First-principles data

Ti2TaVSi8 (C222, #21) by rev-vdW-DF2 → mean atomic volume 14 Å³ per atom
cubic trisodium bismuthide by PET-OMat-S (machine-learned potential) → mean atomic volume 29 Å³ per atom
SrPbSn2O6 (P4/mmm, #123) by WC (remark: doubtful: it includes the strain energy of another functional's geometry) → heat of formation -1.8 eV/atom
L10 NiFe by r2SCAN → compression modulus 197 GPa
AuCu3Sn4 (P2/m), +1.5% biaxial strain in the (001) plane, other dimensions held by PW91 → computed electronic band gap 0.0 eV
manganese bismuthide (MnBi) (P6_3/mmc, #194), biaxially strained by +2.4% in the (0001) plane, cell otherwise fixed by LDA → net magnetic moment μ 1.7 μB/atom [expt.: unstrained MnBi (low-temperature phase (LTP), P63/mmc): saturation moment per atom = 1.9 μB (low temperature, approximate, magnetometer)]
Li2TaNbO6 (R3, #146), (0001)-plane biaxial strain: +3% by PBE → strain perpendicular to the (0001) plane -0.601 %
NaVS2 (C2/m), +4.5% biaxial strain in the (001) plane by PBEsol → net magnetic moment μ 0.0 μB/atom
K2MnCoF6 (P4/mmm, #123) by PET-OMat-S (machine-learned potential) (remark: not the ground state) → G_VRH 30.79 GPa, E_VRH 79.76 GPa, elastic stiffness c11 115.4 GPa, elastic stiffness c12 39.73 GPa, elastic stiffness c13 39.17 GPa, elastic stiffness c33 116.7 GPa
Sn5Ge2Si3 (R3m, #160), under uniaxial strain of +3% in the [0001] direction by PBE → length of lattice vector a 4.296 Å, c 55.01 Å, crystal density 4.665 g/cm3, ⟨dNN⟩ 2.579 Å, distance from tin to the closest atom in its first coordination shell 2.644 Å, maximum first-shell bond length around tin 2.938 Å
Ag2CuSn (Pmn2_1, #31) by PW91 → average DOS within approximately ±0.2 eV of the Fermi level 0.256 states/eV per atom
Ag2CeAs2 (P-3m1, #164), (10-10)-plane biaxial strain: -0.5% by PBE → total energy per atom referenced to zero strain 0.541 meV atom⁻¹, average in-plane stress (tensile positive) -0.664 GPa
In3GaSe3S (P3m1, #156), (0001)-plane biaxial strain: +2% by r2SCAN+D3(BJ) → total energy per atom referenced to zero strain 6.228 meV atom⁻¹, average in-plane stress (tensile positive) 1.757 GPa
Rb2CsScF6 (I4/m, #87) by SevenNet-l3i5 (machine-learned potential) → heat of formation -3.3 eV/atom
CeCu2SiGe (I4mm), +1.6% biaxial strain in the (100) plane, other dimensions held by PET-OMat-S (machine-learned potential) → total energy per atom referenced to zero strain 6.403 meV atom⁻¹, average in-plane stress (tensile positive) 3.632 GPa
TiSTe, atomically thin sheet by PBEsol → average DOS within approximately ±0.2 eV of the Fermi level 0.298 states/eV per atom